DFT results

PBE0-D3(BJ)/SMD//B3LYP-D4 run on reaction of CH3C(O)OOH with Si(OH)3(SiH2F) in water to give CH3COOH and Si(OH)3(OSiH2F), undissociated solutes at 1 mol L⁻¹ in pure water, no explicit solvent molecules (remark: checked against only a few measurements) finished: Gibbs free energy of reaction at 25 °C = -557.6 kJ mol⁻¹
r2SCAN meta-GGA run on amorphous multicomponent oxide with In, Ga and Zn cations in a mole ratio of 1:4:1, In atom (bonded to 4 O; 3.52 Å from the defect) at an O vacancy with one H 2.5 Å away (charge +1; as H on metal; the missing O was bonded to 3 Ga; the metals nearest to the vacant site are Ga at 1.8 Å, Ga at 2.2 Å, Ga at 2.3 Å, Zn at 2.8 Å and Ga at 3.1 Å) (remark: not checked against measurements; a learned potential made the glass; without the cell's charged background, about 0.2 eV higher per unit of positive charge; with the core hole its sign may differ) finished: initial-state In 1s core-level binding energy shift relative to the In average in the defect-free film = 0.29 eV, In 1s BE shift (initial state only, same atom, defective minus pristine) = -0.12 eV
HSE06 (partly with r2SCAN force constants) + T-matrix and Boltzmann transport run on beta-Ga2O3, Be_Ga, Ga tetrahedral site, q = +1, defect density 1e20 cm⁻³, without phonon–carrier scattering (remark: the same calculation in r2SCAN missed its lab check on dopants that give free carriers; the defect's scattering is probably a little low; the longest shear waves are probably too slow) finished: average rate of phonon scattering by defects at 1 THz from bond-stiffness changes alone = 1.1 ns⁻¹
r2SCAN meta-GGA run on amorphous In2O3, O atom (of a hydroxyl; neighbours In at 2.14 Å (which has 5 O), In at 2.28 Å (5 O), In at 2.34 Å (6 O); H at 1.027 Å; 1.03 Å from the defect) at interstitial H (charge +1; as a hydroxyl; nearest metals In at 2.6 Å, In at 2.7 Å, In at 2.7 Å, In at 2.9 Å and In at 2.9 Å) (remark: such values missed their lab check; a learned potential made the glass) finished: electric quadrupole coupling constant C_Q of the O-17 nucleus = -3.33 MHz, EFG asymmetry parameter η = 0.58
r2SCAN+rVV10//rev-vdW-DF2 run on the reaction CO* → C* + O* on Ni/Si-terminated NiSi(111) precovered with 8.6 CO per nm², 1.16 nm² cell (remark: not checked against measurements; the layer rearranges into a higher form than its reference, and a lower one may exist; the surface itself rearranges) finished: surface reaction energy ΔE, each adsorbate in its own cell = -1.63 eV
RPBE on r2SCAN geometries run on RhAl (Pm-3m), Ag migration by the vacancy mechanism, on Rh's site, paired with a vacancy of Rh (remark: not checked against measurements; an upper bound; activation energies built on it missed their lab check) finished: activation energy for migration in three dimensions = 3.09 eV, E_saddle,max (solute hops) − E_min (solute–vacancy pair) = 2.00 eV
rev-vdW-DF2//r2SCAN+rVV10 run on diamond(100) slab with Cl surface coverage of 7.9 atoms per square nanometre, built from the bare (2×1) surface with symmetric dimers, lateral cell area of 1.01 nm² (remark: r2SCAN+rVV10 missed its lab check on level shifts; r2SCAN+rVV10's magnetism here may be an artefact) finished: shift of the vacuum level from the unmodified surface, relative to the potential deep in the slab = -0.01 eV
r2SCAN molecular dynamics run on clean Si(100)-p(2×2) (buckled dimers) + 8.5 F/nm², one impact of a neutral 25 eV Ar atom, perpendicular incidence, path 0.78 Å from F lying 1.4 Å above the top and 0.24 Å from Si lying 0.1 Å below the top, slab temperature 0 K, at the time of largest force on the projectile (remark: one trajectory, not a mean) finished: force felt by the impacting particle = 23.7 eV/Å, instantaneous distance of the projectile from the nearest fluorine atom = 1.62 angstrom, depth of the impinging particle referenced to the topmost atom of the host (positive downwards) = -2.57 angstrom, instantaneous projectile kinetic energy = 14.25 eV